Simulation summary

Task: estimate the r2SCAN result for a (001) slab of tetragonal Rh8Ir (space group I4/mmm, no. 139) (t_film = 5.7 Å).
Answer: mean distance to the nearest neighbour 2.626 Å, distance between the film's outermost nuclei 3.665 Å and shortest distance between two atoms 2.620 Å